{"compound": "amorphous In-Zn oxide (In:Zn = 5:1)", "system": "H atom (neighbours In at 1.86 Å (which has 4 O), In at 2.17 Å (4 O), In at 2.43 Å (4 O); nearest O at 2.88 and 3.04 Å) at an O vacancy holding one H (charge 0; as H on metal; the missing O was bonded to 3 In; nearest metals In at 2.1 Å, In at 2.1 Å, In at 2.2 Å, In at 3.1 Å and Zn at 3.5 Å)", "method": "HSE06 on r2SCAN geometries", "remark": "not checked against measurements; a learned potential made the glass; the structure isn't a minimum in HSE06; it may ionize in a larger cell; this form is never the stable one in HSE06", "¹H isotropic hyperfine parameter a [MHz]": 34.9, "principal ¹H hyperfine coupling constant of least magnitude [MHz]": 31.0, "intermediate-magnitude principal value of the ¹H hyperfine tensor [MHz]": 31.6, "principal ¹H hyperfine coupling constant of greatest magnitude [MHz]": 42.1}
{"compound": "amorphous InGaZnO4", "system": "H atom (neighbours Ga at 1.61 Å (which has 3 O), Zn at 2.16 Å (4 O), In at 2.26 Å (5 O); nearest O at 2.42 and 2.67 Å) at an O vacancy holding one H (charge 0; as H on metal; the missing O was bonded to 1 In, 2 Ga and 1 Zn; nearest metals Ga at 1.8 Å, Zn at 2.1 Å, In at 2.3 Å, Ga at 2.4 Å and In at 3.3 Å)", "method": "LAK on r2SCAN geometries", "remark": "not checked against measurements; a learned potential made the glass; it may ionize in a larger cell; this form is never the stable one in HSE06", "¹H isotropic hyperfine parameter a [MHz]": 6.2, "principal ¹H hyperfine coupling constant of least magnitude [MHz]": 5.5, "intermediate-magnitude principal value of the ¹H hyperfine tensor [MHz]": 5.9, "principal ¹H hyperfine coupling constant of greatest magnitude [MHz]": 7.3}
{"compound": "amorphous InGaZnO_x (In/Ga/Zn molar ratio 1/2/1)", "system": "H atom (no metal; nearest O at 2.42 and 2.93 Å; H at 0.748 Å) at an O vacancy with two H 2.4 and 2.7 Å away (charge +1; as H2; the missing O was bonded to 1 In, 1 Ga and 1 Zn; the metals nearest to the vacant site are Ga at 2.0 Å, Zn at 2.0 Å, In at 2.9 Å, Ga at 3.1 Å and Ga at 3.2 Å)", "method": "LAK on r2SCAN geometries", "remark": "not checked against measurements; a learned potential made the glass; this form is never the stable one in HSE06", "¹H isotropic hyperfine parameter a [MHz]": 4.8, "principal ¹H hyperfine coupling constant of least magnitude [MHz]": -1.2, "intermediate-magnitude principal value of the ¹H hyperfine tensor [MHz]": 1.8, "principal ¹H hyperfine coupling constant of greatest magnitude [MHz]": 13.7}
{"compound": "amorphous InGaZnO_x (In/Ga/Zn molar ratio 1/1/2)", "system": "H atom (neighbours Zn at 1.61 Å (which has 3 O), Zn at 2.21 Å (4 O), In at 2.34 Å (6 O); nearest O at 2.34 and 2.52 Å) at an O vacancy with one H 4.3 Å away (charge 0; as H on metal; the missing O was bonded to 2 In and 2 Zn; the metals nearest to the vacant site are Zn at 1.9 Å, In at 2.1 Å, Zn at 2.2 Å, Zn at 2.6 Å and Zn at 3.2 Å)", "method": "LAK on r2SCAN geometries", "remark": "not checked against measurements; a learned potential made the glass; it may ionize in a larger cell; this form is never the stable one in HSE06", "¹H isotropic hyperfine parameter a [MHz]": 27.3, "principal ¹H hyperfine coupling constant of least magnitude [MHz]": 26.5, "intermediate-magnitude principal value of the ¹H hyperfine tensor [MHz]": 26.6, "principal ¹H hyperfine coupling constant of greatest magnitude [MHz]": 28.8}
{"compound": "amorphous In-Zn oxide (In:Zn = 1:2)", "system": "H atom (neighbours Zn at 1.76 Å (which has 4 O), In at 1.86 Å (4 O), In at 2.38 Å (5 O); nearest O at 2.43 and 2.46 Å) at an O vacancy with one H 2.7 Å away (charge 0; as H on metal; the missing O was bonded to 1 In and 3 Zn; the metals nearest to the vacant site are Zn at 1.8 Å, Zn at 1.9 Å, Zn at 1.9 Å, In at 2.6 Å and In at 2.9 Å)", "method": "LAK on r2SCAN geometries", "remark": "not checked against measurements; a learned potential made the glass; it may ionize in a larger cell; this form is never the stable one in HSE06", "¹H isotropic hyperfine parameter a [MHz]": 35.8, "principal ¹H hyperfine coupling constant of least magnitude [MHz]": 34.3, "intermediate-magnitude principal value of the ¹H hyperfine tensor [MHz]": 34.5, "principal ¹H hyperfine coupling constant of greatest magnitude [MHz]": 38.6}
{"compound": "amorphous In-Zn oxide (In:Zn = 2:1)", "system": "H atom (neighbours Zn at 1.61 Å (which has 3 O), Zn at 1.66 Å (3 O); nearest O at 2.54 and 2.55 Å) at an O vacancy holding one H (charge 0; as H on metal; the missing O was bonded to 2 In and 2 Zn; nearest metals Zn at 1.8 Å, Zn at 2.1 Å, In at 2.5 Å, In at 2.8 Å and In at 3.1 Å)", "method": "r2SCAN", "remark": "not checked against measurements; a learned potential made the glass; it may ionize in a larger cell; this form is never the stable one in HSE06", "¹H isotropic hyperfine parameter a [MHz]": 37.7, "principal ¹H hyperfine coupling constant of least magnitude [MHz]": 35.6, "intermediate-magnitude principal value of the ¹H hyperfine tensor [MHz]": 35.9, "principal ¹H hyperfine coupling constant of greatest magnitude [MHz]": 41.6}
{"compound": "amorphous ternary oxide containing gallium and zinc in a mole ratio of 2 to 1", "system": "H atom (neighbours Ga at 1.69 Å (which has 3 O), Ga at 1.74 Å (3 O); nearest O at 2.60 and 2.63 Å) at an O vacancy holding one H (charge 0; as H on metal; the missing O was bonded to 2 Ga and 1 Zn; nearest metals Ga at 1.8 Å, Ga at 1.8 Å, Zn at 2.2 Å, Ga at 3.0 Å and Zn at 3.1 Å)", "method": "HSE06 on r2SCAN geometries", "remark": "not checked against measurements; a learned potential made the glass; this form is never the stable one in HSE06", "¹H isotropic hyperfine parameter a [MHz]": 1.6, "principal ¹H hyperfine coupling constant of least magnitude [MHz]": 0.5, "intermediate-magnitude principal value of the ¹H hyperfine tensor [MHz]": 0.6, "principal ¹H hyperfine coupling constant of greatest magnitude [MHz]": 3.6}
{"compound": "amorphous InGaZnO_x (In/Ga/Zn molar ratio 5/1/6)", "system": "H atom (neighbours Zn at 1.86 Å (which has 3 O), In at 2.02 Å (5 O), In at 2.02 Å (2 O); nearest O at 2.70 and 2.71 Å) at an O vacancy holding one H (charge 0; as H on metal; the missing O was bonded to 2 In and 2 Zn; nearest metals In at 1.6 Å, In at 2.1 Å, Zn at 2.3 Å, Zn at 3.1 Å and Zn at 3.5 Å)", "method": "LAK on r2SCAN geometries", "remark": "not checked against measurements; a learned potential made the glass; it may ionize in a larger cell; this form is never the stable one in HSE06", "¹H isotropic hyperfine parameter a [MHz]": 126, "principal ¹H hyperfine coupling constant of least magnitude [MHz]": 121, "intermediate-magnitude principal value of the ¹H hyperfine tensor [MHz]": 123, "principal ¹H hyperfine coupling constant of greatest magnitude [MHz]": 133}
{"compound": "amorphous ternary oxide containing indium and gallium in a mole ratio of 1 to 2", "system": "H atom (neighbours Ga at 1.58 Å (which has 3 O), Ga at 1.89 Å (4 O), In at 2.42 Å (4 O); nearest O at 2.51 and 2.63 Å) at an O vacancy holding one H (charge 0; as H on metal; the missing O was bonded to 1 In and 3 Ga; nearest metals Ga at 1.4 Å, Ga at 2.2 Å, In at 2.3 Å, Ga at 2.7 Å and Ga at 3.3 Å)", "method": "LAK on r2SCAN geometries", "remark": "not checked against measurements; a learned potential made the glass; it may ionize in a larger cell; this form is never the stable one in HSE06", "¹H isotropic hyperfine parameter a [MHz]": -6.8, "principal ¹H hyperfine coupling constant of least magnitude [MHz]": 18.7, "intermediate-magnitude principal value of the ¹H hyperfine tensor [MHz]": -18.9, "principal ¹H hyperfine coupling constant of greatest magnitude [MHz]": -20.1}
{"compound": "amorphous InGaZnO_x (In/Ga/Zn molar ratio 1/3/6)", "system": "H atom (neighbours Ga at 1.55 Å (which has 3 O); nearest O at 2.40 and 2.58 Å) at an O vacancy holding one H (charge 0; as H on metal; the missing O was bonded to 2 Ga and 1 Zn; nearest metals Ga at 1.7 Å, Zn at 2.0 Å, Ga at 2.3 Å, Zn at 3.2 Å and Ga at 3.3 Å)", "method": "HSE06 on r2SCAN geometries", "remark": "not checked against measurements; a learned potential made the glass; this form is never the stable one in HSE06", "¹H isotropic hyperfine parameter a [MHz]": 2.7, "principal ¹H hyperfine coupling constant of least magnitude [MHz]": 1.5, "intermediate-magnitude principal value of the ¹H hyperfine tensor [MHz]": 1.8, "principal ¹H hyperfine coupling constant of greatest magnitude [MHz]": 4.7}